{"compound": "Cl₂/α-cristobalite SiO₂(101), single-silanol density 4.9 nm⁻²", "system": "undissociated, 0.61 molecules/nm²", "method": "r2SCAN+rVV10", "E_def(surface) [eV]": 0.09, "adsorbate contribution to the deformation energy [eV]": 0.01, "adsorbate-surface interaction energy E_int at the adsorbed geometry [eV]": -0.46, "ΔEc,nl on adsorption (nonlocal dispersion term) [eV]": -0.14, "ΔZPVE upon adsorption [eV]": 0.02, "top harmonic vibrational wavenumber of the adsorbate [cm^-1]": 502}
{"compound": "hexafluorobutadiene adsorbed on Si(100)-(2×1), with one OH and one H on each dimer, and every OH on the same side of the row", "system": "undissociated, 0.85 molecules/nm²", "method": "r2SCAN+rVV10", "remark": "at best metastable, as a reacted form is lower in r2SCAN+rVV10", "E_def(surface) [eV]": 0.04, "adsorbate contribution to the deformation energy [eV]": 0.01, "adsorbate-surface interaction energy E_int at the adsorbed geometry [eV]": -0.46, "ΔEc,nl on adsorption (nonlocal dispersion term) [eV]": -0.25}
{"compound": "SiMe4 adsorbed on amorphous HfO2 with 6.7 OH per nm²", "system": "undissociated, 0.84 molecules/nm²", "method": "r2SCAN+rVV10", "remark": "one small patch, and a learned potential made the glass", "E_def(surface) [eV]": 0.01, "adsorbate contribution to the deformation energy [eV]": 0.02, "adsorbate-surface interaction energy E_int at the adsorbed geometry [eV]": -0.69, "ΔEc,nl on adsorption (nonlocal dispersion term) [eV]": -0.43}
{"compound": "WF6 adsorbed on hydroxylated α-Al2O3(0001), with 15.3 bridging OH per nm²", "system": "coverage 0.73 per nm², intact", "method": "r2SCAN+rVV10", "remark": "a bond of the surface opens", "E_def(surface) [eV]": 1.74, "adsorbate contribution to the deformation energy [eV]": 3.14, "adsorbate-surface interaction energy E_int at the adsorbed geometry [eV]": -5.77, "ΔEc,nl on adsorption (nonlocal dispersion term) [eV]": -0.41}